Calculated properties

compound & system & method & shortest N-Ir distance (adsorbate N, surface Ir) [Å] & N–N bond length in the adsorbate [Å] \\
\hline
N2 adsorbed on Ir(111) precovered with 1.9 (MeCp) per nm² & 1.61 nm² cell & rev-vdW-DF2 & 1.90 & 1.13 \\